DFT results

crystal, symmetry, system, theory, remark, result
α-quartz SiO2(0001) with 9.7 geminal silanols per nm², -, "reaction O-H* + AlMe3 → O-AlMe2* + CH4 (first ligand exchange), 1.44 nm² cell", transition-state theory on r²SCAN+rVV10, this method missed its lab check on barriers, "log10(rate/s⁻¹) per free site from the gas at 1 Torr, 200 °C 4.0; log10(rate/s⁻¹) per free site from the gas at 1 Torr, 300 °C 3.1; log10(rate/s⁻¹) per free site from the gas at 1 Torr, 400 °C 2.5; base-10 logarithm of the rate constant (s⁻¹) at 100 °C, with the adsorbed state as the initial state 5.5; base-10 logarithm of the rate constant (s⁻¹) at 200 °C, with the adsorbed state as the initial state 7.0; base-10 logarithm of the rate constant (s⁻¹) at 300 °C, with the adsorbed state as the initial state 7.9"
second transition state in the aqueous cleavage of the Si-N bond of Si(OSiH3)3-NHSiH3 (a cluster model of silicon oxynitride) by two HF, -, "3 further explicit waters, etchant at 1 mol/L, its parts already together, associative path; at this point: Si-N breaks", B3LYP-D4/C-PCM, -, silicon–nitrogen separation along the bond to the leaving group 2.488 angstrom; imaginary frequency magnitude 165 1/cm
amorphous indium gallium zinc oxide with an atomic ratio of In:Ga:Zn = 2:1:1, -, "In atom (bonded to 5 O; 3.00 Å from the defect) at an O vacancy (charge 0; the missing O was bonded to 1 In and 2 Ga; nearest metals Ga at 1.1 Å, Ga at 1.7 Å, In at 2.6 Å, In at 3.0 Å and Zn at 3.3 Å)", r2SCAN meta-GGA, "such values missed their lab check, which had only other elements; a learned potential made the glass", ¹¹⁵In NQCC (C_Q) -188 MHz; quadrupole asymmetry parameter η 0.72
gallium arsenide, -, "silicon on the arsenic site neighboring a gallium monovacancy (SiAs–VGa), charge -1, spin 1/2, about Cs symmetry, nucleus: As with 3 Ga at 2.46 Å, with the most spin", DD-PBE0 on HSE06 geometries, this charge is never the stable one, ⁷⁵As nuclear quadrupole coupling constant 105 MHz; ∫(ρ↑ − ρ↓) dV over the atom's Voronoi cell 0.512 electrons
SiCl3N(C(CH3)(NCH3))(CH3)* → Me-amd* + SiCl3* on the Co/Si-terminated CoSi2(110) surface, -, "Me-amd: N,N'-dimethylacetamidinate", harmonic transition-state theory on optB88-vdW//rev-vdW-DF2, the same calculation in rev-vdW-DF2 missed its lab check on barriers; the saddle is mainly another motion than the bond's breaking, "log10 of the reverse rate constant in s⁻¹ at 300 °C, per site at unit coverages -8.1; log10 of the reactive sticking coefficient at 300 °C -7.0"
4H-SiC, P63mc, "C on Si's site next to F on C's site, 4H polytype, charge 0, spin 1/2, on the hexagonal site of Si and the quasi-cubic site of C, about Cs symmetry, nucleus: Si with 4 C at 1.88 to 1.91 Å, 2.8 Å from the atom with the most spin, mean of 2 alike", PBEsol on HSE06 geometries, the isotropic part lacks core polarization, isotropic ²⁹Si hyperfine parameter A_iso -20.6 MHz; anisotropic part b of the silicon-29 hyperfine interaction (where A∥ = a + 2b) -1.65 MHz
ditantalum nitride, P-31m, magnesium interstitial defect (Mg_{i}), PBEsol on r²SCAN geometries, not checked against measurements, heat of solution of Mg from bulk magnesium 8.07 eV
(110) face of bare tantalum, -, "ordered monolayer of the thiol C18H38S (R-SH → RS* + ½ H2, R = octadecyl), 5.21 molecules/nm², 2 per cell", rev-vdW-DF2, this kind of calculation missed its lab check, "monolayer height, measured from the uncoated surface's highest atom to the molecules' highest atom with H omitted 22.2 angstrom"
zero-bias junction of FE ZrO2(001) (Pca2_1) with N-terminated WN(0001) on both sides, -, "monodomain ferroelectric 8 cation layers thick, NiAs-phase WN strained to be commensurate with it, sharp interfaces, zero of polarization at cubic fluorite", TASK on r²SCAN+rVV10 geometries, not checked against measurements; the electrode is strained by up to 6.8%; an electrode reconstructed, out-of-plane E-field in the film (negative if depolarizing) 12.9 MV/cm
bare β-Si3N4(0001), -, "surface Si atom (bonded to 3 N and H; 0.4 Å below the adsorbate-free surface's top heavy atom; one of 3 alike) beside intact adsorbed trisilylamine, coverage 0.67 per nm²", HSE06 ΔSCF on r²SCAN+rVV10 geometries, "its lab check passed, but had no case like this; the surface is metastable, as it has a lower form; at best metastable, as a reacted form is lower", "Si 2p3/2 BE (vs. E_vac of the adsorbate-free surface, one-point calibration to experiment) 107.08 eV; ΔE_B(Si 2p3/2) relative to the substrate line 0.27 eV"
SiH3CH3 adsorbed on Si-terminated MnP-type RhSi(011) (axes b < a < c) precovered with 4.4 PF3 per nm², -, slab area 1.58 × 10⁻¹⁴ cm² per cell, RPBE//rev-vdW-DF2, the same calculation in rev-vdW-DF2 missed its lab check on clean surfaces, "surface binding energy of the adsorbate, E_b (negative if bound) 0.16 eV"
Ga2O3 with an amorphous structure, -, "Ga atom (bonded to 4 O; 3.41 Å from the defect) at interstitial H (charge -1; as H on metal; nearest metals Ga at 1.6 Å, Ga at 1.9 Å, Ga at 2.9 Å, Ga at 3.0 Å and Ga at 3.4 Å)", HSE06 on r²SCAN geometries, such values missed their lab check; a learned potential made the glass; usually not the lowest form at this charge; includes a lasting rearrangement of the glass, nuclear quadrupole coupling constant C_Q of ⁷¹Ga -28.8 MHz
reactant complex for gas-phase oxidative addition of Si2H6 to Ru(CH2CHCH2)2 to give Ru(CH2CHCH2)2(SiH3)2, -, 2S+1 = 1, ωB97X-D3(BJ), -, "length of the Si-Si bond cleaved in the reaction 2.34 angstrom; Mayer bond order of the Si-Si bond cleaved in the reaction 0.93; bond distance d_Ru–Si of the shorter bond created by the reaction 2.33 angstrom; ruthenium–silicon Mayer bond order for the shorter bond formed during the reaction 0.78; Ru···Si separation for the longer bond made in the reaction 3.75 angstrom; Ru-Si Mayer index, longer of the reaction's new bonds 0.05"
gas-phase dissociation TeCl(OSiMe3) → Te(OSiMe3) + Cl, -, -, PBE0-D3(BJ)//ωB97X-D3(BJ), not checked against measurements, energy required to break the bond at T = 0 K 2.74 eV
m-hafnium oxide, -, "niobium on the hafnium site neighboring silicon on the hafnium site (NbHf–SiHf), charge +1, atom: Si with 4 O at 1.64 to 1.72 Å, part of the defect", HSE06 ΔSCF on r²SCAN geometries, such values missed their lab check; the frozen core may make Si's shifts 10 to 20% too large, Si 2p BE shift referenced to the silicon-on-hafnium defect with charge 0 0.12 eV
the gas-phase dissociation SiH2(PH3)⁻ (in loosely held pieces) → SiH(PH3) + H⁻, -, -, ωB97M-V//ωB97X-D3(BJ), not checked against measurements, reaction energy for dissociation at 0 K 2.67 eV